1. Sn2Ge3Si3 (Amm2), neutral Ge-on-Sn antisite, 32-atom cell: HSE06 computed largest eigenvalue gap in the neighborhood of the Fermi level 0.480 eV, computed occupied-unoccupied gap 0.480 eV
2. LaRh₉Sc₂ (C2/m): PET-OMAD-S (machine-learned potential) lowest zone-centre optic mode frequency (negative when imaginary) 46.08 cm-1
3. V8Ru (I4/mmm), (101) surface, 11.2 Å film: HISS vacuum work function 3.80 eV
4. rubidium calcium trichloride (P4/mbm): HSE12 computed VBM–CBM gap 6.94 eV
5. Ni₂Ti₂Zn₃ (R3̄m): r2SCAN heat of formation -0.31 eV/atom
6. TlCdAsBr6 (P312), (11-20) surface, 10.4 Å film: HSE06 computed VBM–CBM gap 3.97 eV
7. BaFGaSb (P4/nmm): r2SCAN near-Fermi-level density of states (DOS, window half-width ≈ 0.4 eV) 0.172 states/eV per atom
8. ordered Hf₀.₅Zr₀.₅Ge(0 1 0) surface (Pmc2₁), 16.0 Å thick: HSE06 computed VBM–CBM gap 0.00 eV
9. Hg2Zn3SeTe4 (Cm), S substituting for Te (site 3 of 4), 1 in 12: HSEsol computed largest eigenvalue gap in the neighborhood of the Fermi level 0.414 eV, computed occupied-unoccupied gap 0.414 eV
10. Sc4AlBiN2 (Amm2): BEEF-vdW near-Fermi-level density of states (DOS, window half-width ≈ 0.4 eV) 0.499 states/eV per atom
11. Ir₅V(1 0 0) surface (Cmmm), 3.8 Å thick: MACE-MPA-0 (machine-learned potential) surface energy 2.80 J/m²
12. Al₆As₂P₃Sb (Cm), neutral As antisite on the P site (As(P)) (site 1 of 3), supercell of 36 atoms: r2SCAN+D3(BJ)-ATM computed largest eigenvalue gap in the neighborhood of the Fermi level 1.145 eV, computed occupied-unoccupied gap 1.145 eV
13. MnFe2Co (P-6m2): r2SCAN magnetization M 2.79 μ_B/atom
14. Nb2WSi2 (P4/mbm), (100) surface, 9.8 Å film: BEEF-vdW (remark: doubtful: it includes the strain energy of another functional's geometry) surface energy 2.51 J/m²
15. PbTe₄Y₂ (P1̄), neutral Te vacancy defect (Vac(Te)) (4-fold site), supercell of 35 atoms: PBEsol (remark: doubtful: the moment doesn't fit the electron count, so bands are partly filled on this k-mesh) net spin magnetisation per cell 0.973 Bohr magnetons, largest atomic spin magnetic moment 0.103 Bohr magnetons
16. SSe₅Zr₃ (P31m): rev-vdW-DF2 average volume per atom 24.8 Å^3/atom
17. Cu₄In₂MgTi (P4/mmm): GAM near-Fermi-level density of states (DOS, window half-width ≈ 0.4 eV) 0.369 states/eV per atom
18. AlMoSb(1 0 0) surface (I4mm), 3.4 Å thick: HSE06 vacuum work function 4.32 eV
19. akimotoite (MgSiO3) (R-3), Be substituting for Si, 1 in 14: r2SCAN substitutional energy 6.04 eV
20. W4Cr5 (I4/mmm): PBEsol heat of formation 0.10 eV/atom
21. Ta4ZnC2P (P-6m2), Ge substituting for C, 1 in 8: PET-OMAD-S (machine-learned potential) substitutional energy 3.74 eV
22. MoTa₂Ti₆ (P3̄): EAM (force field) (remark: doubtful) stiffness matrix element C44 35.68 GPa, Poisson's ratio (Hill) 0.345, longitudinal sound velocity v_l (polycrystalline) 4.889 km s⁻¹, transverse wave speed c_T in a polycrystalline solid 2.379 km s⁻¹, Debye characteristic temperature from elastic data 305.8 K
23. Al₄CoNiRu₂ (P4/mmm), Ir at the Ru position (Ir(Ru)) (site 1 of 2), site fraction 1/8: r2SCAN (remark: doubtful: it includes the strain energy of another functional's geometry) substitutional energy -0.59 eV
24. caesium uranate (Cmmm), neutral U vacancy defect (Vac(U)), supercell of 28 atoms: BLYP+U net spin magnetisation per cell 6 Bohr magnetons, largest atomic spin magnetic moment 0.805 Bohr magnetons